ZnPdZr4 (space group No. 123) by r2SCAN+SOC → ΔH_f -0.37 eV atom⁻¹
LiGaS2 (space group I-42d) by r2SCAN+rVV10 → ΔH_f -1.25 eV atom⁻¹
PtLaGe2Si (space group No. 107) by optB88-vdW → ΔH_f -0.76 eV atom⁻¹
Tl4As3Bi (space group P-43m) by PET-OMAD-S (machine-learned potential) → ΔH_f 0.20 eV atom⁻¹
Ag2BeGeTe4 (space group No. 121) by GGA-PBEsol → ΔH_f -0.06 eV atom⁻¹
TiSn3S8 (space group P2/m) by rVV10 → ΔH_f -0.69 eV atom⁻¹
Zn4STe3 (space group P3m1) by r2SCAN+D3(BJ) → ΔH_f -0.59 eV atom⁻¹
IrBa (space group No. 194) by TM → ΔH_f -0.04 eV atom⁻¹
PtTa (space group No. 129) by HSE06 hybrid DFT → ΔH_f -0.78 eV atom⁻¹
Si2SeS3 (space group C2) by GGA-PBEsol → ΔH_f -0.60 eV atom⁻¹
Ni3PtSi2 (space group No. 99) by MS2 → ΔH_f -0.48 eV atom⁻¹
InPdZr2 (space group No. 123) by GGA-PBEsol → ΔH_f -0.51 eV atom⁻¹
RhSr2 (space group No. 225) by GGA-PBEsol → ΔH_f -0.06 eV atom⁻¹
CrWCl6 (space group R-3) by HSE06 hybrid DFT (remark: not the ground state; doubtful: it includes the strain energy of another functional's geometry) → ΔH_f -0.97 eV atom⁻¹
WZnSrO5 (space group No. 15) by r2SCAN meta-GGA → ΔH_f -2.50 eV atom⁻¹
ordered CdS0.2Se0.8 (space group No. 82) by r2SCAN meta-GGA → ΔH_f -0.77 eV atom⁻¹